{"formula": "amorphous InGaZnO4 (a-InGaZnO4)", "case": "H atom (no metal; nearest O at 1.99 and 2.55 Å; H at 0.774 Å) at an O vacancy holding two H (charge +1; as H2; the missing O was bonded to 2 In and 1 Ga; nearest metals In at 2.1 Å, Ga at 2.3 Å, In at 3.0 Å, Ga at 3.7 Å and Ga at 3.8 Å)", "xc": "LAK on r²SCAN geometries", "remark": "not checked against measurements; a learned potential made the glass; it may ionize in a larger cell; this form is never the stable one in HSE06", "isotropic hyperfine coupling a_iso(¹H) [MHz]": 109, "principal value of A(¹H) with the smallest magnitude [MHz]": 108, "principal hyperfine parameter Aii of ¹H (second largest in magnitude) [MHz]": 108, "largest-magnitude principal value of the ¹H hyperfine tensor [MHz]": 112}